| Crystal | Space group | Case | Theory | Theoretical smallest direct gap [eV] |
|---|---|---|---|---|
| MoSeTe | R3m | (0001) biaxial strain, ε = -1.5% | DFT-HSE06 | 1.976 |